{"formula": "tetragonal TiPbO3", "sg": "P4mm", "case": "Li incorporated on the Ti sublattice (Li_Ti), 1 of 6 replaced", "xc": "r2SCAN meta-GGA", "ΔE_sub [eV]": 8.45}
{"formula": "Ba4PtO6", "sg": "R-3c", "case": "Rh substituting for Pt, 1 in 4", "xc": "r2SCAN+rVV10", "ΔE_sub [eV]": -0.15}
{"formula": "A15 V3Ge", "case": "As incorporated on the vanadium sublattice (As_V), 1 of 24 replaced", "xc": "r2SCAN+SOC", "remark": "doubtful: it includes the strain energy of another functional's geometry", "ΔE_sub [eV]": 0.38}
{"formula": "V2MgO4", "sg": "I41/amd", "case": "Cu incorporated on the vanadium sublattice (Cu_V), 1 of 8 replaced", "xc": "r2SCAN meta-GGA", "ΔE_sub [eV]": 3.83}
{"formula": "CuSeO4", "sg": "C2/c", "case": "Te incorporated on the Se sublattice (Te_Se), 1 of 6 replaced", "xc": "DFT (PBEsol)", "ΔE_sub [eV]": -0.12}
{"formula": "MgAg2GaF7", "sg": "Imma", "case": "Br substituting for F (next to 1 Ga), 1 in 28", "xc": "r2SCAN meta-GGA", "ΔE_sub [eV]": 2.17}
{"formula": "chalcopyrite CdGeAs2", "case": "Li incorporated on the Cd sublattice (Li_Cd), 1 of 8 replaced", "xc": "r2SCAN+SOC", "remark": "doubtful: it includes the strain energy of another functional's geometry", "ΔE_sub [eV]": -0.08}
{"formula": "1T-HfS2", "sg": "P-3m1", "case": "Re incorporated on the Hf sublattice (Re_Hf), 1 of 9 replaced", "xc": "DFT-LDA", "remark": "doubtful: it includes the strain energy of another functional's geometry", "ΔE_sub [eV]": 4.92}
{"formula": "HfZr5N6", "sg": "P-6m2", "case": "Mo substituting for Zr (site 1 of 3), 1 in 20", "xc": "PET-OMAD-S (machine-learned potential)", "ΔE_sub [eV]": 2.95}
{"formula": "Nb3Rh", "sg": "Pm-3n", "case": "Co substituting for Nb, 1 in 24", "xc": "DFT (PBEsol)", "ΔE_sub [eV]": 0.66}
{"formula": "Hg4SiSe6", "sg": "Cc", "case": "Bi incorporated on the Si sublattice (Bi_Si), 1 of 4 replaced", "xc": "HSE06 hybrid DFT", "remark": "doubtful: it includes the strain energy of another functional's geometry", "ΔE_sub [eV]": 2.31}
{"formula": "gamma-Nb4N3", "sg": "I4/mmm", "case": "Ta substituting for Nb (5-fold site), 1 in 20", "xc": "r2SCAN meta-GGA", "ΔE_sub [eV]": 0.12}